First-principles data

Al3FeTi2 [P63/mmc, No. 194], V_Al^0, 36-site supercell, all Δμ = 0 relative to the elemental phases | DFT (r2SCAN) (remark: doubtful) | defect formation energy: 2.2 eV
GeO8Sn6 [P63mc, No. 186], V_O^0 (site 4 of 4), 30-site supercell, all Δμ = 0 relative to the elemental phases | DFT (r2SCAN) | defect formation energy: 3.7 eV
GeInN2Zr4 [P-6m2, No. 187], Ge_In^0, 32-site supercell, all Δμ = 0 relative to the elemental phases | MACE-MPA-0 (machine-learned potential) | defect formation energy: 0.0 eV
Ba3In2O4S2 [I4/mmm, No. 139], V_O^0, 33-site supercell, all Δμ = 0 relative to the elemental phases | N12 (remark: doubtful: it includes the strain energy of another functional's geometry) | defect formation energy: 2.9 eV
Hf4Se5Te3 [Pm, No. 6], Te_i^0, 24-site supercell, all Δμ = 0 relative to the elemental phases | HSE06+D3(BJ) (remark: doubtful: it includes the strain energy of another functional's geometry) | defect formation energy: 2.0 eV
AsSbSnSr2 [P-1, No. 2], Sr_Sb^0, 30-site supercell, all Δμ = 0 relative to the elemental phases | DFT-PBEsol | defect formation energy: 0.8 eV
CaN4P2 [Cc, No. 9], V_Ca^0, 28-site supercell, all Δμ = 0 relative to the elemental phases | DFT (LDA) (remark: doubtful: it includes the strain energy of another functional's geometry) | defect formation energy: 7.8 eV
Al2S3 [R-3], neutral Li interstitial, 70-atom cell, Al-rich | PET-OMAD-S (machine-learned potential) | defect formation energy: -1.6 eV
LaIrZn [Pnma], neutral La vacancy, 24-atom cell, from the pure elements | DFT-PBEsol | defect formation energy: 4.0 eV
La2OSn2Y2 [I4/mmm, No. 139], Sn_Y^0, 35-site supercell, all Δμ = 0 relative to the elemental phases | hybrid DFT (HSE06) (remark: doubtful: it includes the strain energy of another functional's geometry) | defect formation energy: 2.1 eV
PbBPO5 [P3121], neutral O interstitial, 24-atom cell, from the pure elements | hybrid DFT (HSE06) (remark: doubtful: it includes the strain energy of another functional's geometry) | defect formation energy: 1.7 eV
Mo3Si4 [I4/mmm, No. 139], Si_Mo^0 (14-fold site), Si-rich limit, 35-atom supercell | r²SCAN+SOC (remark: doubtful: it includes the strain energy of another functional's geometry) | defect formation energy: 1.6 eV
Ge5NbSi3Ti3 [P2, No. 3], V_Si^0 (next to 5 Ge, 1 Nb, 4 Si and 4 Ti), 36-site supercell, all Δμ = 0 relative to the elemental phases | DFT (r2SCAN) | defect formation energy: 1.9 eV
Al4Rh3Ru [Pmmm, No. 47], V_Rh^0 (site 2 of 2), 32-site supercell, all Δμ = 0 relative to the elemental phases | r²SCAN+D3(BJ) | defect formation energy: 2.9 eV
Ba8H2OSb4 [I4/mmm, No. 139], V_H^0, 30-site supercell, all Δμ = 0 relative to the elemental phases | SevenNet-0 (machine-learned potential) | defect formation energy: 0.6 eV
La3RhPt2Sn3 [P31m], neutral Sn vacancy, 27-atom cell, from the pure elements | DFT (r2SCAN) | defect formation energy: 2.3 eV